Simulation summary

We ran MACE-MPA-0 (machine-learned potential) on PbSi$_{5}$C$_{3}$Ge$_{3}$ (P3m1) and found that its ΔH$_{f}$ is 0.16 eV atom⁻¹.
When NbSiC$_{2}$ (P6$_{3}$mc) is calculated with LAK (remark: doubtful: it includes the strain energy of another functional's geometry), the ΔH$_{f}$ is 0.07 eV atom⁻¹.
We ran PBE+U on SrV$_{2}$AgO$_{6}$ (Cmmm) and found that its ΔH$_{f}$ is -2.25 eV atom⁻¹.
When Mn$_{2}$CoPdNi$_{4}$ (Pmmm) is calculated with MACE-MPA-0 (machine-learned potential), the ΔH$_{f}$ is -0.08 eV atom⁻¹.
We ran r²SCAN+rVV10 on Pb2SSe (R-3m) and found that its ΔH$_{f}$ is -0.70 eV atom⁻¹.
We ran PBE+U on LiCoMnF$_{6}$ (P321) and found that its ΔH$_{f}$ is -2.73 eV atom⁻¹.
When Y$_{2}$NiSiS$_{6}$ (P4/mmm) is calculated with MACE-MPA-0 (machine-learned potential), the ΔH$_{f}$ is -0.86 eV atom⁻¹.
We ran DFT-PBE on Ag$_{5}$NiSn$_{2}$ (Pmm2) and found that its ΔH$_{f}$ is 0.02 eV atom⁻¹.
We ran DFT (LDA) on Sr$_{2}$SnTiO$_{6}$ (I4/m) (remark: doubtful: it includes the strain energy of another functional's geometry) and found that its ΔH$_{f}$ is -3.06 eV atom⁻¹.
When ordered Ta$_{0.2}$Nb$_{0.8}$N (P$\bar{6}$m2) is calculated with MACE-MPA-0 (machine-learned potential), the ΔH$_{f}$ is -1.09 eV atom⁻¹.
When K$_{2}$Sb$_{4}$S$_{7}$ (C2/c) is calculated with PET-OMAD-S (machine-learned potential), the ΔH$_{f}$ is -0.57 eV atom⁻¹.
We ran DFT-PBE on WMoNi$_{3}$Al$_{7}$ (P312) and found that its ΔH$_{f}$ is -0.18 eV atom⁻¹.
When TaTi$_{3}$Si$_{4}$ (Pmmm) is calculated with DFT-PBE, the ΔH$_{f}$ is -0.45 eV atom⁻¹.
We ran r²SCAN+rVV10 on NbReS$_{4}$ (P$\bar{6}$m2) (remark: doubtful: it includes the strain energy of another functional's geometry) and found that its ΔH$_{f}$ is -0.86 eV atom⁻¹.
We ran optB88-vdW on Ru2CoSn (P42/mmc) (remark: doubtful: it includes the strain energy of another functional's geometry) and found that its ΔH$_{f}$ is 0.25 eV atom⁻¹.
When Ti$_{4}$InAlP$_{2}$ (P$\bar{6}$m2) is calculated with MACE-MPA-0 (machine-learned potential), the ΔH$_{f}$ is -0.69 eV atom⁻¹.